First-principles data

formula, symmetry, case, functional, remark, result
amorphous In-Ga-Zn oxide (In:Ga:Zn = 5:1:3), -, "O atom (bonded to 1 In, 2 Ga and 1 Zn; 2.84 Å from the defect) at an O vacancy holding one H (charge -1; as H on metal; the missing O was bonded to 1 Ga and 2 Zn; nearest metals Zn at 2.0 Å, Zn at 2.0 Å, Ga at 2.1 Å, In at 2.6 Å and Ga at 3.3 Å)", DFT-r2SCAN, "such values missed their lab check; a learned potential made the glass; metals trap two of the electrons, and in HSE06 such forms are almost never as stable as charge +1", ¹⁷O C_Q 3.24 MHz; quadrupolar asymmetry 0.87
gaseous FNO2, -, name: nitryl fluoride, ωB97M-V//ωB97X-D3(BJ), -, F 2p weight in the added electron's orbital for the strongly elongated anion 56 %; O 2p weight in the added electron's orbital for the strongly elongated anion 20 %; N 2p weight in the added electron's orbital for the strongly elongated anion 13 %; N 2s weight in the added electron's orbital for the strongly elongated anion 8 %; root-mean-square radius of the extra electron's orbital in the much stretched anion 1.5 Å
amorphous In-Ga-Zn oxide (In:Ga:Zn = 1:3:2), -, "Zn atom (bonded to 5 O at 2.02 to 2.43 Å), defect-free, quenched sample 7", LAK on r2SCAN geometries, such values missed their lab check; a learned potential made the glass, ⁶⁷Zn quadrupolar coupling constant C_Q -16.1 MHz
bare GaAs(110) surface, -, "C atom (in C2H6N; bonded to 3 H and N; one of 2 alike) of the adsorbed product of the step SiMe3(NMe2) → SiMe3* + NMe2*, coverage 0.74 per nm²", r2SCAN ΔSCF on r2SCAN+rVV10 geometries, "its lab check passed, but had no case like this; the product may have lower forms", binding energy E_b of the carbon 1s level with respect to the vacuum level of the surface without adsorbates (calibrated to one measured line) 289.73 eV
ZnO (zinc oxide), -, "Sn substituting for Zn (SnZn), charge +1, spin 1/2, about C3v symmetry, nucleus: Sn with 4 O at 2.01 to 2.02 Å, part of the defect and with the most spin", DD-PBE0 on HSE06 geometries, probably depends on the cell's size, N↑ − N↓ in the atom's Voronoi cell 0.169 electrons
gas-phase formation of NbHF4 and SiF(CH3)3 from NbF5 and SiH(CH3)3 via ligand exchange, -, -, PW6B95-D3(BJ)//ωB97X-D3(BJ), not checked against measurements, activation enthalpy at 298 K relative to the separated reactants on the singlet surface 45.8 kJ mol⁻¹
InGaZnO4 (IGZO), "P2/m, monoclinic", "F-H pair (F_{i}–H_{i}), Ga and Zn ordered in rows, charge +1, spin 1/2, about C1 symmetry, nucleus: F with 2 Zn at 1.96 to 1.99 Å, 1 Ga at 2.02 Å and 1 H at 2.08 Å, part of the defect, 4.31 Å from the atom with the most spin", DD-PBE0 on HSE06 geometries, "a lower, rearranged state exists", ¹⁹F isotropic hfc constant 32.3 MHz; axial component b of the fluorine-19 hyperfine interaction (A∥ = a_iso + 2b) 27.2 MHz; N↑ − N↓ in the atom's Voronoi cell 0.012 electrons
first transition state in the aqueous cleavage of the Si-Ge bond of Si(OSiH3)3-GeH3 (a cluster model of SiGe under its native oxide) by water, -, "3 further explicit waters, in pure water, associative path; at this point: Si-O forms", B3LYP-D4/C-PCM, -, Si–Ge distance to the leaving group 2.384 angstrom; magnitude of the imaginary frequency ν‡ 66 cm⁻¹; incipient Si–O bond length 2.238 angstrom; entering group–reaction centre–leaving group angle 86 °